| Formula | Space group | System | Functional | Remark | Result |
|---|---|---|---|---|---|
| RhCl(CO)(a) → RhCl(a) + CO(a) on oxygen-precovered rhodium (211) at 15.0 O nm⁻² | - | 1.07 nm² cell | optB88-vdW//rev-vdW-DF2 | the same calculation in rev-vdW-DF2 missed its lab check on clean surfaces' barriers; the search may have missed a lower arrangement of the layer; it binds differently on the clean surface | transition-state destabilisation relative to the clean surface, both energies referenced to the gas (positive = less stable) 3.47 eV |
| amorphous phase of In-Ga-Zn-O with 10:1:1 cation stoichiometry | - | O atom (bonded to 3 In and 1 Ga; to 2 In and 1 Ga without the defect; 3.49 Å from the defect) at an O vacancy (charge +2; the missing O was bonded to 3 In and 1 Ga; nearest metals Ga at 2.0 Å, In at 2.3 Å, In at 2.4 Å, In at 2.9 Å and In at 3.5 Å) | HSE06 on r2SCAN geometries | such values missed their lab check; a learned potential made the glass; includes a lasting rearrangement of the glass | ¹⁷O quadrupole coupling C_Q (eQV_zz/h) 3.31 MHz |
| tetragonal rutile SnO2 | - | Cr substituting for Sn (Cr_Sn), charge 0, spin 1, about D2h symmetry, nucleus: Cr with 6 O at 1.93 to 1.96 Å, part of the defect and with the most spin | DD-PBE0 on HSE06 geometries | not checked against measurements | chromium-53 nuclear quadrupole coupling constant (NQCC) 36.6 MHz |
| interstitial In in amorphous CaMgSi2O6 | - | Fermi level at mid-gap | PBEsol on r2SCAN geometries | not checked against measurements; a learned potential made the glass | energetically favoured charge state 1 e |
| monoclinic HfO2 | - | vacancy–C complex (Vac_O–C_O), on the O site with 3 Hf neighbours at a mean 2.08 Å and the O site with 3 Hf neighbours at a mean 2.08 Å, net spin 1 μB at charge +3 and 0 μB at charge +2, in a metastable form at charge +2 | r2SCAN | it has rearranged away from the named sites; one charge is never the lowest (negative U); such values missed their lab check | emission FWHM at 0 K for electron capture in charge state +3 0.45 eV |
| amorphous HfF4 | - | ligand transfer F* + Zn(CH3)2 → CH3* + ZnF(CH3), which hands CH3 to a top Hf atom (originally bonded to 6 F), 1.39 nm² cell | transition-state theory on RPBE//r2SCAN+rVV10 | r2SCAN+rVV10 missed its lab check on barriers; one site of one small amorphous model; the products lie above the transition state; this method's largest rise lies between other states | log10(rate/s⁻¹) per free site, from the gas at 1 Torr and 150 °C -6.7; log10(rate/s⁻¹) per free site, from the gas at 1 Torr and 250 °C -5.3; log10(rate/s⁻¹) per free site, from the gas at 1 Torr and 350 °C -4.3 |
| amorphous phase of In-Ga-Zn-O with 1:4:1 cation stoichiometry | - | O atom (neighbours Ga at 1.86 Å (which has 5 O), Ga at 1.87 Å (5 O), Ga at 1.94 Å (5 O); 2.64 Å from the defect) at an O vacancy (charge 0; the missing O was bonded to 1 In, 1 Ga and 1 Zn; nearest metals In at 2.3 Å, Zn at 2.3 Å, Ga at 2.6 Å, Ga at 2.6 Å and Zn at 3.2 Å) | HSE06 ΔSCF on r2SCAN geometries | not checked against measurements; a learned potential made the glass; it may ionize in a larger cell; includes a lasting rearrangement of the glass | O 1s chemical shift in binding energy, referenced to the average of all O sites in the defect-free film -0.76 eV |
| reaction Ir(CH2CHCHCH2)(Cp)* + H* → Ir(CH2CHCHCH2)* + CpH* on Ir(100) | - | - | RPBE//rev-vdW-DF2 | this method puts whole depositions too far uphill | reaction energy relative to isolated adsorbed species, without coadsorbate interactions -3.02 eV |
| NiSi2 | Fm-3m | interstitial Li atom (Li_i) | r2SCAN | not checked against measurements | E_sol(Li) vs. bulk Li 0.74 eV |
| cubic Y2O3 | - | manganese-for-yttrium substitution, Y site with 6 O ligands, mean bond length 2.28 Å, net spin moment 4 μB when the charge is 0 and 5 μB when it is -1 | HSE06 | the carrier changes its orbital on the way; such barriers missed their lab check, and real ones can be far lower | ΔE_b for electron capture, q = 0 (classical, from potential energy curves along the configuration coordinate) 0.19 eV; nonradiative electron capture barrier in the Marcus approximation, charge state 0 before capture 0.21 eV |
| one adsorbed V atom on an Ag(111) substrate | - | - | transition-state theory on r2SCAN+rVV10 | this method missed its lab check on barriers; only a scale, as the barrier is under 3 kT | jump rate per path along the easiest diffusion direction at 25 °C 3.9e+11 s⁻¹; jump rate per path along the easiest diffusion direction at 100 °C 5.2e+11 s⁻¹; jump rate per path along the easiest diffusion direction at 250 °C 7.3e+11 s⁻¹; jump rate per path along the easiest diffusion direction at 400 °C 8.9e+11 s⁻¹ |
| HfSiO4 | I41/amd | La on Hf's site next to La on Hf's site, charge -1, spin 1/2, about C2h symmetry | r2SCAN on HSE06 geometries | - | total hafnium spin population -0.01 electrons; total lanthanum spin population 0.03 electrons; total oxygen spin population 1.00 electrons; total silicon spin population -0.02 electrons |
| Al7BN8 | Cm | Mn substituting for B (Mn_B), an ordered alloy | r2SCAN with HSE06 band edges | such peaks were too low in GaN; this method missed its lab check on levels | luminescence band maximum for radiative capture of an electron by the defect with charge 0 2.02 eV |
| diamond cubic Si | Fd-3m | Au on Si's site next to Bi on Si's site, charge +1, spin 3/2, about C3v symmetry, nucleus: Si with 4 Si at 2.34 to 2.36 Å, 6.4 Å from the atom with the most spin, mean of 3 alike | PBEsol on HSE06 geometries | the ground state is unsure; not a gapped ground state in this method; the isotropic part lacks core polarization | isotropic HFCC of ²⁹Si -1.23 MHz; A_dip(²⁹Si) (A∥ = A_iso + 2A_dip) -1.09 MHz |
| S-decorated (10-13)[1-210] symmetric tilt grain boundary in hcp Ru | - | 1.5 solute atoms per nm² | PBEsol | the same calculation in r2SCAN missed its lab check | most negative segregation energy among the sites, from the most stable site in bulk Ru (negative = attractive) -1.35 eV |
| α-quartz SiO2 | - | F–C complex (F_O–C_O), net spin 0 μB at charge +1 and 1 μB at charge 0 | HISS | - | offset ΔQ of the potential energy curve minima for charge states +1 and 0 2.27 amu^½ Å; peak atomic displacement for the +1/0 charge-state pair 0.21 angstrom |
| hydroxyl-terminated α-Al2O3(0001) at a bridging OH coverage of 15.3 nm⁻² | - | C atom (in C10H24N3W; bonded to N and 3 C; one of 2 alike) of the adsorbed product of the step O-H* + W(NtBu)2(NMe2)2 → O-W(NtBu)2(NMe2)* + HNMe2, coverage 0.73 per nm² | r2SCAN ΔSCF on r2SCAN+rVV10 geometries | not checked against measurements; the product may have lower forms | core-level C 1s binding-energy shift (relative to C bonded to N and 3 C in gaseous W(NtBu)2(NMe2)2) -1.30 eV; initial-state part of the C 1s shift (relative to C bonded to N and 3 C in gaseous W(NtBu)2(NMe2)2) -0.63 eV; final-state (screening) part of the C 1s shift (relative to C bonded to N and 3 C in gaseous W(NtBu)2(NMe2)2) -0.67 eV |
| In diffusion along the Ir(111)/O-terminated α-quartz SiO2(0001) coincidence interface | - | matched at 13:4 surface cells, rotated by 13.9°, SiO2 strained by -0.4% and -0.4% | PBEsol | the same calculation in r2SCAN missed its lab check; an idealized interface; metastable, as the host can rebuild around the defect | E(In interstitial or interstitialcy) − E(most stable In state there) 0.34 eV |
| 3-layer stack of α-In2Se3-type Ga2Se3 (fourfold side down) in AbBcA BaAcB AbBcA stacking | - | sites lettered from the bottom, anions in capitals | r2SCAN+rVV10 | not checked against measurements | magnitude of the electrostatic potential step across a lone α-In2Se3-type Ga2Se3 layer on this lattice 1.285 V |
| InGaZnO4 | P2/m | Ir substituting for Ga (Ir_Ga), Ga and Zn ordered in rows, charge 0, spin 1, about Cs symmetry, nucleus: In with 6 O at 2.15 to 2.23 Å, 3.65 Å from the atom with the most spin, mean of 2 alike | HSE06 | the isotropic part lacks core polarization | principal ¹¹⁵In hyperfine coupling constant of smallest magnitude 2.13 MHz; intermediate-magnitude principal value of the ¹¹⁵In hyperfine tensor 2.24 MHz; ¹¹⁵In HFC tensor principal value of greatest magnitude 3.62 MHz |
| Au(111) surface, no adsorbates or surface termination groups | - | reaction AlMe3 → AlMe2* + Me* (dissociative adsorption), 1.16 nm² cell | rev-vdW-DF2//r2SCAN+rVV10 | not checked against measurements | E_ads before reaction (negative = bound) -0.72 eV; reaction energy from separated reactants to product -0.85 eV |
| CuAu-I ordered InGaAs2 | P-4m2 | Pd on Ga's site, net spin 0 μB at charge +1 and 1 μB at charge 0 | HISS | such values missed their lab check | ΔE_rel at q = +1, initial geometry q = 0 0.06 eV; electron–phonon coupling strength (Huang–Rhys factor) in charge state +1, from the geometry of charge state 0 3.7; effective vibrational energy ħΩ of the charge +1 state along the +1/0 configuration coordinate 14 meV; ΔE_rel at q = 0, initial geometry q = +1 0.07 eV; electron–phonon coupling strength (Huang–Rhys factor) in charge state 0, from the geometry of charge state +1 4.0; effective vibrational energy ħΩ of the charge 0 state along the +1/0 configuration coordinate 15 meV |
| boron interstitial in the subsurface region of ScSi(010) (Sc-terminated) | - | axes c < a < b, 1.7 B atoms/nm², most stable site up to 2.15 Å deep | RPBE on rescaled rev-vdW-DF2 geometries | the same calculation in rev-vdW-DF2 missed its lab check on pure metals; run without spin, though it may be magnetic; metastable, as a structure with a displaced host atom lies over 1 eV lower | incorporation energy of B with μ_B = E(BH3) − 3/2 E(H2) (gas-phase molecules, negative when exothermic) 0.88 eV; energy referenced to boron adsorbed on the surface 0.11 eV |
| amorphous phase of In-Ga-Zn-O with 3:1:1 cation stoichiometry | - | In atom (neighbours O at 2.05, 2.08, 2.09 and 2.22 Å; H at 2.02 Å; nearest metal Zn at 3.15 Å; 2.02 Å from the defect) at an O vacancy holding one H (charge +1; as H on metal; the missing O was bonded to 4 In; nearest metals In at 2.1 Å, In at 2.3 Å, In at 2.3 Å, In at 2.5 Å and In at 3.1 Å) | HSE06 on r2SCAN geometries | such values missed their lab check, which had only other elements; a learned potential made the glass | ¹¹⁵In NMR quadrupolar coupling parameter C_Q -218 MHz; electric-field-gradient (EFG) asymmetry η 0.33 |